crystal & case & method & mean bond length from Mo to F [Å] & mean bond length from Mo to water [Å] & number of hydrogen bonds donated to the outer waters & number of hydrogen bonds accepted from the outer waters \\
\hline
water-solvated [MoF$_5$(H$_2$O)] complex & octahedral structure, 2S + 1 = 2 & B3LYP-D4/C-PCM with 12 explicit outer waters & 1.893 & 1.970 & 2 & 1 \\